Computed values

At the DFT-r2SCAN level, orthorhombic Ti<sub>3</sub>AlP (No. 63) shows a density of 3.999 g/cm3, an average nearest-neighbour interatomic distance of 2.433 Å, a lattice parameter a of 3.376 Å, a unit cell dimension b of 10.92 Å, a unit-cell edge length c of 9.084 Å and a mean interatomic distance between phosphorus and its 6 nearest neighbouring atoms of 2.355 Å.
According to DFT-r2SCAN, triclinic Co<sub>2</sub>NiPd<sub>2</sub>Pt<sub>5</sub>Cu<sub>6</sub> (No. 1) has a density of 13.75 g/cm3, an average nearest-neighbour interatomic distance of 2.530 Å, a lattice parameter a of 4.658 Å, a unit cell dimension b of 5.416 Å, a unit-cell edge length c of 9.149 Å and a mean interatomic distance between nickel and its 12 nearest neighbouring atoms of 2.659 Å.
According to r²SCAN+D3(BJ), monoclinic W<sub>2</sub>V<sub>2</sub>S<sub>2</sub>Te<sub>5</sub>Se (No. 8) has a density of 7.516 g/cm3, an average nearest-neighbour interatomic distance of 2.501 Å, a lattice parameter a of 11.88 Å, a unit cell dimension b of 6.837 Å, a unit-cell edge length c of 8.025 Å and a β (conventional cell) of 122.0 deg.
At the DFT-r2SCAN level, orthorhombic Hf<sub>3</sub>ZrMo<sub>2</sub>Ge<sub>4</sub> (No. 38) shows a density of 10.56 g/cm3, an average nearest-neighbour interatomic distance of 2.604 Å, a lattice parameter a of 3.788 Å, a unit cell dimension b of 9.589 Å, a unit-cell edge length c of 9.601 Å and a mean interatomic distance between hafnium and its 6 nearest neighbouring atoms of 2.764 Å.
At the DFT-r2SCAN level, hexagonal TaWGe (No. 189) shows a density of 15.17 g/cm3, an average nearest-neighbour interatomic distance of 2.603 Å, a lattice parameter a of 7.055 Å, a unit-cell edge length c of 3.332 Å and a mean interatomic distance between germanium and its 6 nearest neighbouring atoms of 2.619 Å.
At the DFT-HSE06 level, K2AsOF5 (I4mm) shows a density of 3.029 g/cm3, an average nearest-neighbour interatomic distance of 2.012 Å, a lattice parameter a of 5.698 Å, a unit-cell edge length c of 8.920 Å and a mean interatomic distance between potassium and its 12 nearest neighbouring atoms of 2.974 Å.
According to DFT-r2SCAN, monoclinic Sn<sub>6</sub>Se<sub>2</sub>S<sub>3</sub> (No. 5) has a density of 5.578 g/cm3, an average nearest-neighbour interatomic distance of 2.707 Å, a lattice parameter a of 7.168 Å, a unit cell dimension b of 12.97 Å, a unit-cell edge length c of 6.718 Å and a β (conventional cell) of 112.9 deg.
At the DFT-r2SCAN level, Mg3YLu3Co2 (Pm) shows a density of 6.537 g/cm3, an average nearest-neighbour interatomic distance of 2.708 Å, a lattice parameter a of 7.440 Å, a unit cell dimension b of 3.596 Å, a unit-cell edge length c of 8.124 Å and a β (conventional cell) of 109.9 deg.
According to DFT-r2SCAN, trigonal Ba<sub>2</sub>SrFe<sub>2</sub>PbO<sub>9</sub> (No. 164) has a density of 7.004 g/cm3, an average nearest-neighbour interatomic distance of 2.120 Å, a lattice parameter a of 5.679 Å, a unit-cell edge length c of 7.005 Å, a mean interatomic distance between barium and its 12 nearest neighbouring atoms of 2.869 Å and a mean interatomic distance between strontium and its 12 nearest neighbouring atoms of 2.806 Å.
At the DFT-r2SCAN level, monoclinic Y<sub>2</sub>CoNiSn (No. 6) shows a density of 6.850 g/cm3, an average nearest-neighbour interatomic distance of 2.623 Å, a mean interatomic distance between nickel and its 9 nearest neighbouring atoms of 2.747 Å and a mean interatomic distance between cobalt and its 9 nearest neighbouring atoms of 2.743 Å.
According to DFT-r2SCAN, YSc2Al2N5 (C2/m) has a density of 4.610 g/cm3, an average nearest-neighbour interatomic distance of 2.135 Å, a lattice parameter a of 5.422 Å, a unit cell dimension b of 15.74 Å, a unit-cell edge length c of 5.415 Å and a β (conventional cell) of 109.2 deg.
At the DFT-r2SCAN level, FeTlO3 (R-3) (remark: not the ground state) shows a density of 7.030 g/cm3, an average nearest-neighbour interatomic distance of 1.953 Å, a lattice parameter a of 4.915 Å and a mean interatomic distance between iron and its 6 nearest neighbouring atoms of 1.848 Å.
According to DFT-r2SCAN, Ta5Sb4 (I4/m) has a density of 12.17 g/cm3, an average nearest-neighbour interatomic distance of 2.810 Å, a lattice parameter a of 10.32 Å, a unit-cell edge length c of 3.568 Å and a mean interatomic distance between tantalum and its 12 nearest neighbouring atoms of 3.055 Å. Measurements on it find a = 10.248, c = 3.546 Å (Ti5Te4 type).
At the DFT-HSE06 level, MgCd5Hg2Se8 (Cm) shows a density of 5.841 g/cm3, an average nearest-neighbour interatomic distance of 2.643 Å, a lattice parameter a of 28.37 Å, a unit cell dimension b of 4.340 Å, a unit-cell edge length c of 7.507 Å and a β (conventional cell) of 95.01 deg.
According to DFT-r2SCAN, Hg8S6TeSe (Cm) has a density of 7.551 g/cm3, an average nearest-neighbour interatomic distance of 2.580 Å, a lattice parameter a of 13.98 Å, a unit cell dimension b of 8.519 Å, a unit-cell edge length c of 10.17 Å and a β (conventional cell) of 133.3 deg.
At the DFT-r2SCAN level, rhombohedral Ta<sub>3</sub>V<sub>3</sub>Nb (No. 148) shows a density of 11.66 g/cm3, an average nearest-neighbour interatomic distance of 2.706 Å, a lattice parameter a of 11.91 Å, a unit-cell edge length c of 5.482 Å, a mean interatomic distance between tantalum and its 8 nearest neighbouring atoms of 2.753 Å and a mean interatomic distance between vanadium and its 8 nearest neighbouring atoms of 2.746 Å.
According to DFT-r2SCAN, orthorhombic Hf<sub>3</sub>GaO (No. 63) has a density of 12.71 g/cm3, an average nearest-neighbour interatomic distance of 2.362 Å, a lattice parameter a of 3.379 Å, a unit-cell edge length c of 8.603 Å and a mean interatomic distance between hafnium and its 2 nearest neighbouring atoms of 2.285 Å.
According to DFT-HSE06, RbCuZnS2 (Cmme) has a density of 3.853 g/cm3, an average nearest-neighbour interatomic distance of 2.461 Å, a lattice parameter a of 6.036 Å, a unit cell dimension b of 13.54 Å, a unit-cell edge length c of 5.875 Å and a mean interatomic distance between copper and its 2 nearest neighbouring atoms of 2.162 Å. Measurements on RbCuZnS2 (tetragonal) find a density of 4.34 g/cm³ (calculated from X-ray cell).
At the DFT-PBEsol level, orthorhombic BeZnTeSe (No. 26) shows a density of 5.269 g/cm3, an average nearest-neighbour interatomic distance of 2.364 Å, a lattice parameter a of 3.932 Å, a unit cell dimension b of 6.873 Å, a unit-cell edge length c of 6.554 Å and a mean interatomic distance between tellurium and its 4 nearest neighbouring atoms of 2.507 Å.
According to DFT-PBEsol, monoclinic K<sub>2</sub>NH<sub>5</sub> (No. 8) has a density of 1.329 g/cm3, an average nearest-neighbour interatomic distance of 1.643 Å, a lattice parameter a of 9.031 Å, a unit cell dimension b of 3.935 Å, a unit-cell edge length c of 6.904 Å and a β (conventional cell) of 97.90 deg.
According to DFT-r2SCAN, orthorhombic Mg<sub>6</sub>Sc<sub>6</sub>Zr<sub>2</sub>Ti (No. 69) has a density of 3.111 g/cm3, an average nearest-neighbour interatomic distance of 3.107 Å, a lattice parameter a of 4.548 Å, a unit cell dimension b of 13.74 Å, a unit-cell edge length c of 22.06 Å and a mean interatomic distance between zirconium and its 12 nearest neighbouring atoms of 3.183 Å.
At the DFT-r2SCAN level, orthorhombic Y<sub>3</sub>AuZn<sub>2</sub>AlGa<sub>2</sub> (No. 38) shows a density of 6.995 g/cm3, an average nearest-neighbour interatomic distance of 2.761 Å, a lattice parameter a of 4.256 Å, a unit cell dimension b of 12.19 Å, a unit-cell edge length c of 6.962 Å and a mean interatomic distance between aluminum and its 12 nearest neighbouring atoms of 3.036 Å.
According to DFT-r2SCAN, monoclinic LaRuRhSiP (No. 5) has a density of 7.728 g/cm3, an average nearest-neighbour interatomic distance of 2.533 Å, a mean interatomic distance between ruthenium and its 4 nearest neighbouring atoms of 2.381 Å and a mean interatomic distance between rhodium and its 4 nearest neighbouring atoms of 2.381 Å.
According to DFT-r2SCAN, Cu4MoW3O14 (P1) has a density of 6.968 g/cm3, an average nearest-neighbour interatomic distance of 1.823 Å, a lattice parameter a of 6.044 Å, a unit cell dimension b of 7.130 Å, a unit-cell edge length c of 7.214 Å and a mean interatomic distance between molybdenum and its 4 nearest neighbouring atoms of 1.871 Å.
According to DFT-r2SCAN, BeCu3S4 (P-43m) has a density of 4.125 g/cm3, an average nearest-neighbour interatomic distance of 2.147 Å, a lattice parameter a of 5.092 Å, a mean interatomic distance between beryllium and its 4 nearest neighbouring atoms of 2.088 Å and a mean interatomic distance between copper and its 4 nearest neighbouring atoms of 2.246 Å.
At the DFT-r2SCAN level, trigonal CoNiAl<sub>3</sub> (No. 156) shows a density of 4.922 g/cm3, an average nearest-neighbour interatomic distance of 2.409 Å, a mean interatomic distance between cobalt and its 11 nearest neighbouring atoms of 2.516 Å and a mean interatomic distance between nickel and its 11 nearest neighbouring atoms of 2.528 Å.
According to DFT-r2SCAN, triclinic K<sub>2</sub>Li<sub>2</sub>TiS<sub>4</sub> (No. 1) has a density of 2.056 g/cm3, an average nearest-neighbour interatomic distance of 2.473 Å, a lattice parameter a of 7.169 Å, a unit cell dimension b of 8.082 Å, a unit-cell edge length c of 8.242 Å and a mean interatomic distance between lithium and its 3 nearest neighbouring atoms of 2.444 Å.
According to DFT-PBEsol, orthorhombic BaSrMgHgN (No. 47) has a density of 6.066 g/cm3, an average nearest-neighbour interatomic distance of 2.621 Å, a lattice parameter a of 4.151 Å, a unit cell dimension b of 5.491 Å, a unit-cell edge length c of 16.72 Å and a mean interatomic distance between mercury and its 8 nearest neighbouring atoms of 3.458 Å.
At the DFT-PBEsol level, cubic Sc<sub>4</sub>Hf<sub>3</sub>ZrIr<sub>4</sub>Co<sub>4</sub> (No. 215) shows a density of 11.85 g/cm3, an average nearest-neighbour interatomic distance of 2.736 Å, a lattice parameter a of 6.332 Å, a mean interatomic distance between hafnium and its 8 nearest neighbouring atoms of 2.738 Å and a mean interatomic distance between zirconium and its 8 nearest neighbouring atoms of 2.753 Å.
At the DFT-r2SCAN level, tetragonal MnCoPd<sub>2</sub>Ni<sub>8</sub> (No. 107) shows a density of 9.472 g/cm3, an average nearest-neighbour interatomic distance of 2.479 Å, a lattice parameter a of 3.631 Å, a unit-cell edge length c of 21.18 Å, a mean interatomic distance between cobalt and its 12 nearest neighbouring atoms of 2.595 Å and a mean interatomic distance between manganese and its 12 nearest neighbouring atoms of 2.595 Å.
According to DFT-r2SCAN, orthorhombic YSc<sub>5</sub>Ga<sub>2</sub>O<sub>2</sub> (No. 38) has a density of 4.636 g/cm3, an average nearest-neighbour interatomic distance of 2.382 Å, a lattice parameter a of 8.941 Å, a unit cell dimension b of 3.403 Å, a unit-cell edge length c of 11.42 Å and a mean interatomic distance between yttrium and its 2 nearest neighbouring atoms of 2.390 Å.
According to DFT-r2SCAN, orthorhombic Sc<sub>2</sub>Fe<sub>4</sub>SiGeC<sub>2</sub> (No. 38) has a density of 5.938 g/cm3, an average nearest-neighbour interatomic distance of 1.996 Å, a lattice parameter a of 6.646 Å, a unit cell dimension b of 3.595 Å, a unit-cell edge length c of 10.26 Å and a mean interatomic distance between silicon and its 6 nearest neighbouring atoms of 2.285 Å.